First-principles data

Crystal	Space group	Method	Bulk elastic modulus [GPa]
InGaPAs	Pmm2	PBEsol	68